## a (10-11) grain boundary in Ru with O in hole 1 and O for its roomy atom
PET-MAD (a learned potential) results
segregation energy per defect: -1.44 eV
boundary energy: -3.10 J/m²
excess volume: 1.40 Å

## sulfur migrating along Si⁰-Si²⁺-O (entry 10, with 2.40 Å Si-Si bond and 135° Si-O-Si angle) at the model C interface between (110) silicon and SiO2
HSE06 results
formation energy relative to the atom in crystalline Si: -1.26 eV
energy change in the hop: 1.70 eV
migration barrier: 2.78 eV

## substitutional S on Ge site 1 (1 Ti and 4 Ge neighbors) in layer 1 of the a-Ti0.50Ge0.50/Ge interface (sample 1)
a tunnelling model on r²SCAN (VASP, relaxed) results
log10 of the contact resistivity in Ω cm²: -9.42

## S for Si in the film (site 1, with 4 Ti and 3 Si as neighbours) at a contact of amorphous Ti0.50Si0.50 on Si, wide sample 1
a tunnelling model on HSE06 with spin–orbit coupling results
log10 of the contact resistivity in Ω cm²: -9.19

## O-covered Fe(110) under a strain of +10.8%
BEEF-vdW (VASP, free layers: 2, k points: 12, layers: 4) results
O adsorption energy at 1/4 ML: -3.36 eV
upright O vibration at 1/4 ML: 410 cm⁻¹

## As hopping along O-Si⁴⁺-O at a Si(110)/SiO2 interface, model A (around 29: Si-O-Si 143° and 157°) at -1.2% strain
PET-MAD (a learned potential) results
formation energy relative to the atom in crystalline Si: 3.85 eV
energy change in the hop: 0.754 eV

## a Σ5(310) grain boundary in Cu, second form, with its tight atom taken out, in a 2-fold cell
PET-MAD (a learned potential) results
segregation energy per defect: -1.88 eV
boundary energy: 1.01 J/m²
excess volume: 0.219 Å

## O hopping along Si⁰-Si²⁺-BH(for O) at a Si(001)/SiO2 interface, model A (entry 20: Si-Si 2.36 Å, Si-O-Si 139°) with charge +1
PET-MAD (a learned potential) results
energy change in the hop: -0.707 eV
migration barrier: 1.87 eV

## S-for-Ge substitution at plane 3, site 6 (1 Ge + 3 Si coordination) in wide sample 7 of the a-Ti0.50(Si,Ge)0.50-on-Si0.5Ge0.5 contact
r²SCAN results
volume added by the dopant: -0.464 Å³
energy left once the dopant is taken out: 0.00063 eV
volume change left once the dopant is taken out, in size: 0.29 Å³

## Σ17(530) grain boundary in Cu with S in hole 1, in a 2-fold cell
PET-MAD (a learned potential) results
segregation energy per defect: -0.57 eV
boundary energy: 0.784 J/m²
excess volume: 0.456 Å

## CF2 inserting at F3Si-OSiF3
OrbMol (a learned potential, on PBE0 structures) results
barrier: 0.662 eV
reaction energy: -0.584 eV

## Σ3(112) GB in W with Si segregated to the small-volume substitutional site
LDA (SIESTA, unrelaxed, basis: double-ζ polarised, transmission mesh ang: 120) results
specific resistance: 1.949 fΩ m²

## the insertion of GaCl into H3Si-SiH2Cl
OrbMol (a learned potential, on PBE0 structures) results
insertion barrier: 154.29 kJ/mol
reaction energy: -21.80 kJ/mol
singlet-triplet gap of the attacker: 137.38 kJ/mol

## O jump along Si(0)-Si(2+)-O in model B of the SiO2/Si(001) interface (entry 46, with Si-Si bond length 2.34 Å and Si-O-Si bond angle 150°)
PET-MAD (a learned potential) results
energy change in the hop: 5.46 eV
migration barrier: 5.86 eV

## a Σ3(112) grain boundary in Rh with S in hole 1 and Cl in hole 3
PET-MAD (a learned potential) results
segregation energy per defect: -1.07 eV
boundary energy: -1.08 J/m²
excess volume: 2.36 Å

## O hopping along Sn(for Si⁰)-Si³⁺-CH2(for O) at a Si(001)/SiO2 interface, model A (entry 2: Si-Si 2.33 Å, Si-O-Si 124°)
PET-MAD (a learned potential) results
energy change in the hop: 1.63 eV
migration barrier: 3.95 eV

## Cs migration along the NH–Si⁴⁺–O path (NH replacing O) in amorphous SiO2 (model A, around site 116, Si–O–Si angles of 154° and 141°)
HSE06 results
formation energy relative to the atom in crystalline Si: -5.14 eV
energy change in the hop: 1.34 eV
migration barrier: 2.75 eV

## phosphorus replacing silicon at site 1 (surrounded by 2 Ge and 2 Si) in atomic layer 5 of sample 2 of an amorphous Ti0.33(Si,Ge)0.67 contact on Si0.5Ge0.5
r²SCAN results
volume added by the dopant: -0.0759 Å³
energy left once the dopant is taken out: -7e-05 eV
volume change left once the dopant is taken out, in size: 0.0060 Å³

## Ru (10-15) grain boundary with C at interstitial site 2
PET-MAD (a learned potential) results
segregation energy per defect: -1.27 eV
excess volume: 0.278 Å

## O hopping along NH(for O)-Si⁴⁺-CH2(for O) in amorphous SiO2, model A (around 116: Si-O-Si 154° and 141°)
r²SCAN (VASP, relaxed, arrangements: 3) results
energy change in the hop: -1.82 eV
migration barrier: 2.62 eV

## In_Si at the a-Ti0.50Si0.50/Si contact (plane 1, site 2, 4 Si neighbours, sample 20)
PET-MAD (a learned potential, unrelaxed) results
segregation energy from the bulk: -0.513 eV

## P for Si in plane 5 (site 1, with 4 Si as neighbours) at a contact of amorphous Ti0.50Si0.50 on Si, sample 3
PET-MAD (a learned potential, unrelaxed) results
segregation energy from the bulk: 0.195 eV

## a Σ19(331) grain boundary in Co with F in hole 1
r²SCAN (our DFT code) results
segregation energy per defect: -2.36 eV
boundary energy: -1.45 J/m²

## oxygen on Hf(0001) at +1% strain
BEEF-vdW (VASP) results
O adsorption energy at 1/4 ML: -5.95 eV
O adsorption energy from 1/4 to 1/2 ML: -5.81 eV
O adsorption energy from 1/2 to 1 ML: -5.30 eV
change in work function at 1/4 ML: -0.13 eV
upright O vibration at 1/4 ML: 424 cm⁻¹